When trigonal Rb2Bi2ZrSe6 (P-31m) is calculated with DD-r²SCANH with spin-orbit coupling, the theoretical band gap is 1.84 eV. We ran r²SCAN+rVV10 on RbY2SbS5 (C2/m) and found that its theoretical band gap is 1.58 eV.